First-principles data

## Mo(cyclo[C(CHCH3)CHCHCHCHCH])(PhEt) adsorbed on Mo(110) precovered with 4.6 CN per nm², 1.75 nm² cell, PhEt: ethylbenzene
r²SCAN+rVV10//rev-vdW-DF2 results
remark: the same calculation in rev-vdW-DF2 missed its lab check on clean surfaces; it binds differently on the clean surface
change in adsorption energy from the clean surface (positive if weaker): 3.60 eV

## N<sub>2</sub>H<sub>4</sub> on Ru(0001) with preadsorbed ethylbenzene (1.3 molecules/nm²), 1.59 nm² cell, PhEt: ethylbenzene
RPBE//rev-vdW-DF2 results
remark: the same calculation in rev-vdW-DF2 missed its lab check on clean surfaces; the clean surface's cell may differ in width
change in adsorption energy from the clean surface (positive if weaker): 0.42 eV

## H2 adsorbed on Rh(111) precovered with 7.0 Cl per nm², 1.01 nm² cell
optB88-vdW//rev-vdW-DF2 results
remark: the same calculation in rev-vdW-DF2 missed its lab check on clean surfaces; it may split as it lands; it binds differently on the clean surface
change in adsorption energy from the clean surface (positive if weaker): 0.34 eV

## atomic H adsorbed on Al/Ni-terminated NiAl(110) precovered with 0.6 Ni(Cp) per nm², 1.64 nm² cell
RPBE//rev-vdW-DF2 results
remark: the same calculation in rev-vdW-DF2 missed its lab check on clean surfaces; the clean surface's cell may differ in width
change in adsorption energy from the clean surface (positive if weaker): -0.04 eV

## Sc(CH3NC(CH3)NCH2) adsorbed on Al/Sc-terminated Al3Sc(111) precovered with 12.1 N per nm², in-plane cell area 1.16 nm²
optB88-vdW//rev-vdW-DF2 results
remark: the same calculation in rev-vdW-DF2 missed its lab check on clean surfaces; the surface itself rearranges; the layer rearranges into a lower form than its reference; the layer has a lower arrangement that the search missed; may include a further rebuilding of the surface; it binds differently on the clean surface
change in adsorption energy from the clean surface (positive if weaker): -2.89 eV

## IrF<sub>6</sub> adsorbed on Ir(111) with an Zn precoverage of 15.5 nm⁻², in-plane cell area 1.03 nm²
optB88-vdW//rev-vdW-DF2 results
remark: the same calculation in rev-vdW-DF2 missed its lab check on clean surfaces; it binds differently on the clean surface
change in adsorption energy from the clean surface (positive if weaker): -1.34 eV

## SiH3 adsorbed on Ni/Si-terminated NiSi(111) precovered with 0.6 iPr-dad per nm², 1.54 nm² cell, iPr-dad: 1,4-diisopropyl-1,4-diazabutadiene
RPBE//rev-vdW-DF2 results
remark: the same calculation in rev-vdW-DF2 missed its lab check on clean surfaces; the clean surface's cell may differ in width
change in adsorption energy from the clean surface (positive if weaker): 0.00 eV

## AlH3(N(CH3)3) adsorbed on Al-terminated θ-CuAl2(001) precovered with 1.1 acac per nm², 1.83 nm² cell, acac: acetylacetonate
optB88-vdW//rev-vdW-DF2 results
remark: the same calculation in rev-vdW-DF2 missed its lab check on clean surfaces; the clean surface's cell may differ in width
change in adsorption energy from the clean surface (positive if weaker): 0.06 eV